Simulation summary

compound	symmetry	functional	result
Ca2Au2Sn3	#12	r2SCAN	imaginary part of the dielectric constant due to interband transitions at 3 eV 11; imaginary part of the dielectric constant due to interband transitions at 5 eV 5.3
Sc2ZrIr2	#164	r2SCAN	imaginary part of the dielectric constant due to interband transitions at 0.5 eV 21; imaginary part of the dielectric constant due to interband transitions at 0.75 eV 14; imaginary part of the dielectric constant due to interband transitions at 1 eV 13; imaginary part of the dielectric constant due to interband transitions at 1.25 eV 13; imaginary part of the dielectric constant due to interband transitions at 1.5 eV 12; imaginary part of the dielectric constant due to interband transitions at 2 eV 25
HfVMn4	#160	r2SCAN	imaginary part of the dielectric constant due to interband transitions at 3 eV 16; imaginary part of the dielectric constant due to interband transitions at 5 eV 9.5
AgGa8Al5	#82	r2SCAN	imaginary part of the dielectric constant due to interband transitions at 3 eV 14; imaginary part of the dielectric constant due to interband transitions at 5 eV 2.6
Sr3Rh2	#65	r2SCAN	imaginary part of the dielectric constant due to interband transitions at 3 eV 7.3; imaginary part of the dielectric constant due to interband transitions at 5 eV 3.0
Mg6In5Ga	#65	r2SCAN	imaginary part of the dielectric constant due to interband transitions at 3 eV 8.4; imaginary part of the dielectric constant due to interband transitions at 5 eV 1.3
AmZnPO	#166	r2SCAN	imaginary part of the dielectric constant due to interband transitions at 3 eV 4.0; imaginary part of the dielectric constant due to interband transitions at 5 eV 11
Ca5Pd4Ag	#123	r2SCAN	imaginary part of the dielectric constant due to interband transitions at 3 eV 4.2; imaginary part of the dielectric constant due to interband transitions at 5 eV 3.4
Hf2CuZn16	#160	r2SCAN	imaginary part of the dielectric constant due to interband transitions at 3 eV 24; imaginary part of the dielectric constant due to interband transitions at 5 eV 7.4
YPdP	#194	r2SCAN	imaginary part of the dielectric constant due to interband transitions at 3 eV 8.0; imaginary part of the dielectric constant due to interband transitions at 5 eV 6.9
Ni2CuSi4	R-3m	r2SCAN	imaginary part of the dielectric constant due to interband transitions at 3 eV 14; imaginary part of the dielectric constant due to interband transitions at 5 eV 9.3
Sr4Ir2Zn3	#12	r2SCAN	imaginary part of the dielectric constant due to interband transitions at 3 eV 7.8; imaginary part of the dielectric constant due to interband transitions at 5 eV 3.8
AcThPt2	#166	r2SCAN	imaginary part of the dielectric constant due to interband transitions at 3 eV 5.0; imaginary part of the dielectric constant due to interband transitions at 5 eV 6.3
La3Ni4P4	Immm	r2SCAN	imaginary part of the dielectric constant due to interband transitions at 3 eV 10; imaginary part of the dielectric constant due to interband transitions at 5 eV 8.0
Y4PdZn	#216	r2SCAN	imaginary part of the dielectric constant due to interband transitions at 3 eV 7.5; imaginary part of the dielectric constant due to interband transitions at 5 eV 7.1
ordered Pt2Ge0.5Si0.5	#123	r2SCAN	imaginary part of the dielectric constant due to interband transitions at 3 eV 11; imaginary part of the dielectric constant due to interband transitions at 5 eV 8.1
Cu5Zn7In	#44	r2SCAN	imaginary part of the dielectric constant due to interband transitions at 3 eV 8.3; imaginary part of the dielectric constant due to interband transitions at 5 eV 4.9
SrPd2GaSb	#129	r2SCAN	imaginary part of the dielectric constant due to interband transitions at 3 eV 5.9; imaginary part of the dielectric constant due to interband transitions at 5 eV 6.3
Y6Ru5Ag	Immm	r2SCAN	imaginary part of the dielectric constant due to interband transitions at 0.5 eV 51; imaginary part of the dielectric constant due to interband transitions at 0.75 eV 38; imaginary part of the dielectric constant due to interband transitions at 1 eV 30; imaginary part of the dielectric constant due to interband transitions at 1.25 eV 22; imaginary part of the dielectric constant due to interband transitions at 1.5 eV 19; imaginary part of the dielectric constant due to interband transitions at 2 eV 12
YAsO	#44	r2SCAN	imaginary part of the dielectric constant due to interband transitions at 0.5 eV 0.55; imaginary part of the dielectric constant due to interband transitions at 0.75 eV 0.40; imaginary part of the dielectric constant due to interband transitions at 1 eV 0.72; imaginary part of the dielectric constant due to interband transitions at 1.25 eV 8.4; imaginary part of the dielectric constant due to interband transitions at 1.5 eV 15; imaginary part of the dielectric constant due to interband transitions at 2 eV 22
Cu3ZnCo4O12	#204	r2SCAN+U	imaginary part of the dielectric constant due to interband transitions at 0.5 eV 1.1; imaginary part of the dielectric constant due to interband transitions at 0.75 eV 0.79; imaginary part of the dielectric constant due to interband transitions at 1 eV 1.1; imaginary part of the dielectric constant due to interband transitions at 1.25 eV 3.2; imaginary part of the dielectric constant due to interband transitions at 1.5 eV 3.8; imaginary part of the dielectric constant due to interband transitions at 2 eV 5.6
Sr3Pd4Si4	#71	r2SCAN	imaginary part of the dielectric constant due to interband transitions at 3 eV 6.1; imaginary part of the dielectric constant due to interband transitions at 5 eV 5.6
Y3Pt2Al9	#71	r2SCAN	imaginary part of the dielectric constant due to interband transitions at 3 eV 16; imaginary part of the dielectric constant due to interband transitions at 5 eV 8.3
MgZrIrPt	F-43m	r2SCAN	imaginary part of the dielectric constant due to interband transitions at 0.5 eV 113; imaginary part of the dielectric constant due to interband transitions at 0.75 eV 61; imaginary part of the dielectric constant due to interband transitions at 1 eV 21; imaginary part of the dielectric constant due to interband transitions at 1.25 eV 13; imaginary part of the dielectric constant due to interband transitions at 1.5 eV 10; imaginary part of the dielectric constant due to interband transitions at 2 eV 7.6
BaAuF	#63	r2SCAN+rVV10	imaginary part of the dielectric constant due to interband transitions at 0.5 eV 1.6; imaginary part of the dielectric constant due to interband transitions at 0.75 eV 0.53; imaginary part of the dielectric constant due to interband transitions at 1 eV 0.29; imaginary part of the dielectric constant due to interband transitions at 1.25 eV 0.20; imaginary part of the dielectric constant due to interband transitions at 1.5 eV 0.22; imaginary part of the dielectric constant due to interband transitions at 2 eV 3.8
Li2AgGe	R-3m	r2SCAN	imaginary part of the dielectric constant due to interband transitions at 0.5 eV 30; imaginary part of the dielectric constant due to interband transitions at 0.75 eV 19; imaginary part of the dielectric constant due to interband transitions at 1 eV 18; imaginary part of the dielectric constant due to interband transitions at 1.25 eV 43; imaginary part of the dielectric constant due to interband transitions at 1.5 eV 24; imaginary part of the dielectric constant due to interband transitions at 2 eV 6.1
ZnIn	#194	r2SCAN	imaginary part of the dielectric constant due to interband transitions at 3 eV 6.1; imaginary part of the dielectric constant due to interband transitions at 5 eV 1.9
MgRh2B	#51	r2SCAN	imaginary part of the dielectric constant due to interband transitions at 3 eV 11; imaginary part of the dielectric constant due to interband transitions at 5 eV 6.9
LaY2Ni4In2	#12	r2SCAN	imaginary part of the dielectric constant due to interband transitions at 0.5 eV 83; imaginary part of the dielectric constant due to interband transitions at 0.75 eV 47; imaginary part of the dielectric constant due to interband transitions at 1 eV 30; imaginary part of the dielectric constant due to interband transitions at 1.25 eV 23; imaginary part of the dielectric constant due to interband transitions at 1.5 eV 19; imaginary part of the dielectric constant due to interband transitions at 2 eV 18
Nb6SnSb	#38	r2SCAN	imaginary part of the dielectric constant due to interband transitions at 0.5 eV 75; imaginary part of the dielectric constant due to interband transitions at 0.75 eV 59; imaginary part of the dielectric constant due to interband transitions at 1 eV 47; imaginary part of the dielectric constant due to interband transitions at 1.25 eV 37; imaginary part of the dielectric constant due to interband transitions at 1.5 eV 37; imaginary part of the dielectric constant due to interband transitions at 2 eV 25
Sr2RuPdN	#123	r2SCAN	imaginary part of the dielectric constant due to interband transitions at 3 eV 5.9; imaginary part of the dielectric constant due to interband transitions at 5 eV 2.9
NaGa4	#139	r2SCAN	imaginary part of the dielectric constant due to interband transitions at 3 eV 26; imaginary part of the dielectric constant due to interband transitions at 5 eV 5.9